## zinc-blende Si<sub>0.5</sub>Ge<sub>0.5</sub> (F-43m), defect pair of a vacancy on the Si sublattice and a Ga-on-Si substitution, an ordered alloy, charge 0, spin 1/2, about C1 symmetry, nucleus: Si with 4 Ge at 2.39 to 2.41 Å, 2.4 Å from the atom with the most spin
DD-PBE0 on HSE06 geometries results
remark: the isotropic part lacks core polarization
Si-29 contact hyperfine constant: -8.73 MHz
anisotropic ²⁹Si hyperfine constant b (A∥ = a + 2b): -4.21 MHz